Simulation summary

Calculations on Mo in place of Al at the Σ = 5 (310) symmetric tilt grain boundary (tilt axis [001]) in θ-CuAl2 (areal solute density 1/0.91 nm⁻²) with RPBE (remark: not checked against measurements) yield an E_seg,min (from a substitutional site in bulk CuAl2, negative if bound) of -0.50 eV.

With DFT (PBEsol), we obtain for W substituting for Al at the coincidence interface of Al-terminated θ-CuAl2(001) with O-terminated α-quartz SiO2(0001) (one solute atom per 1.08 nm², matched at 3:5 surface cells, rotated by 15°, SiO2 strained by 3.5% and -0.4%) (remark: not checked against measurements; an idealized interface, with no sites tried inside the SiO2; the partner has distorted) an E_seg,min (from a substitutional site in bulk CuAl2, negative if bound) of -0.17 eV.

With DFT (PBEsol), we obtain for Cl-substituted Al site at the metastable Al-terminal θ-CuAl2(001)–N-terminal WC-type TaN(0001) coincidence-lattice interface (one solute atom per 1.08 nm², with TaN strained 0.1% and -3.7% to fit a 3:15 surface-cell match at 15° rotation) (remark: not checked against measurements; an idealized interface, with no sites tried inside the TaN; the clean interface may be only metastable; may depend strongly on the coverage; a lower structure may exist; the solute relaxes over 1 Å off that site) an E_seg,min (from a substitutional site in bulk CuAl2, negative if bound) of -0.96 eV.